Calculated properties

compound & space group & functional & remark & formation energy per atom [eV per atom] & measured \\
\hline
YOs2GeAs & I4mm & HSE & - & -0.56 & - \\
SnGeSi & P3m1, no. 156 & PET-OMat-S (machine-learned potential) & - & 0.11 & - \\
AuIn2Ga & R3m & GGA-PBEsol & - & -0.08 & - \\
Bi2Te3 & R3m & optB88-vdW & - & -0.23 & Bi2Te3 (R-3m): formation enthalpy = -77.4 kJ/mol, or -0.16 eV/atom (298 K) \\
perovskite-type LaRh$_3$B & - & PET-OMAD-S (machine-learned potential) & - & -0.60 & - \\
Cr3Si-type Nb$_3$Pt & - & GGA-PBEsol & - & -0.43 & - \\
LaYLuAlO$_6$ & R3, no. 146 & DFT-LDA & doubtful: it includes the strain energy of another functional's geometry & -3.76 & - \\
In$_3$Al$_2$P$_4$Sb & Imm2, no. 44 & MS0 & doubtful: it includes the strain energy of another functional's geometry & -0.36 & - \\
InAl$_3$As$_4$ & P3m1, no. 156 & HSE & - & -0.54 & - \\
Y$_2$Fe$_4$SiGe$_3$ & Amm2, no. 38 & GGA-PBEsol & - & -0.60 & - \\
HfTiZn$_2$ & P4mm, no. 99 & OFR2 & - & -0.15 & - \\
YCuOS & P4/nmm, no. 129 & r²SCAN & - & -2.28 & - \\
H$_6$O$_2$ICl & R3m, no. 160 & r2SCAN+D3(BJ) & - & -0.86 & - \\
Fr2MnI2Cl4 & I4/mmm & r²SCAN & - & -1.57 & - \\
NbP$_2$ & C2/m, no. 12 & GGA-PBEsol & - & -0.80 & - \\
InAl$_3$SbAs$_3$ & P3m1, no. 156 & DFT-LDA & - & -0.28 & - \\
Au$_2$HPS$_4$ & P1, no. 1 & SevenNet-l3i5 (machine-learned potential) & - & -0.14 & - \\
MgZn4S4Se & R3m & GGA-PBEsol & - & -0.88 & - \\
LaCdZnAl$_2$ & I$\bar{4}$m2, no. 119 & HSE & - & -0.43 & - \\
Na$_2$TlBiI$_6$ & R3, no. 146 & PET-OMat-S (machine-learned potential) & - & -0.95 & - \\
Ga$_4$AlAsP$_4$ & R3m, no. 160 & GGA-PBEsol & - & -0.42 & - \\
Ba4Se3Te & I4/mmm & optB88-vdW & doubtful: it includes the strain energy of another functional's geometry & -2.08 & - \\
Ag$_7$AuSn$_2$Sb$_2$ & Fmm2, no. 42 & PET-MAD-S 1.6 (machine-learned potential) & - & 0.07 & - \\
Zr$_4$Fe$_2$Pd$_2$Bi$_3$Sb & C2, no. 5 & r²SCAN & - & -0.49 & - \\
CaNi$_2$B$_2$ & C2/c, no. 15 & DFT-LDA & doubtful: it includes the strain energy of another functional's geometry & -0.42 & - \\
Lu$_4$S$_4$TeSe & C2/m, no. 12 & rev-vdW-DF2 & - & -2.01 & - \\
Al$_4$AsSb$_3$ & I$\bar{4}$2m, no. 121 & PET-OMAD-S (machine-learned potential) & - & -0.19 & - \\
ScSbMn$_2$O$_6$ & R3, no. 146 & r²SCAN & not the ground state & -2.32 & - \\
Ti$_6$Ga$_2$N & I4/mmm, no. 139 & BLYP & doubtful: it includes the strain energy of another functional's geometry & -0.62 & - \\
Pt3P2 & P-4m2 & MACE-MPA-0 (machine-learned potential) & - & -0.31 & - \\
Sr2Bi2O2S3 & C2/m & r²SCAN & - & -1.73 & - \\
RuZn$_2$Al$_6$ & P$\bar{6}$2m, no. 189 & r²SCAN & - & -0.20 & - \\